Calculated properties

Crystal, Space group, Case, Theory, Remark, Result
SnGa₂MgN₄, I4̄2m, -, PBEsol, -, heat of formation -0.47 eV/atom
Hf2NbN3, Immm, -, HSE03+SOC, -, density of states N(E) averaged over approximately EF ± 0.2 eV 0.263 states/eV per atom
MgZnCuInS4, I-4, +2.25% shear strain between [001] and [110], PBEsol, -, lowest zone-center optical phonon frequency (negative if imaginary) 82.94 cm-1
Cd₄La₃CaSi₄, C2/m, -, MACE-MPA-0 (machine-learned potential), -, volume 24.8 Å3/atom
Ru₂ZrSc, I4/mmm, -, HSE06, -, theoretical VBM–CBM gap 0.00 eV
Ca2IrH5, I4mm, -, N12-SX, without LO-TO splitting, highest-frequency Γ mode without LO–TO splitting 2067 cm-1
Co₂Sc₃Mg, P4/mmm, -, HISS, -, density of states N(E) averaged over approximately EF ± 0.4 eV 0.338 states/eV per atom; near-EF spin polarization 57.08 %; largest atomic spin magnetic moment 1.652 Bohr magnetons
Nb2MoSi6, C222, -, PET-OMAD-S (machine-learned potential), -, K0 173 GPa
GeSiCSn, R3m, -, AM05, -, density of states N(E) averaged over approximately EF ± 0.2 eV 0.044 states/eV per atom
GaCuTi₄, I422, -, PBEsol+SOC, doubtful: it includes the strain energy of another functional's geometry, heat of formation -0.16 eV/atom
SrBa₃O₃, R3m, -, vdW-DF-C09, -, energy relative to the composition-weighted average of Ba₄O₃ and Sr₄O₃ in their P4̄3m forms 4.835 meV per atom
Ga₂AgLiSe₄, I4̄, -, HSE06, -, volume 24.3 Å3/atom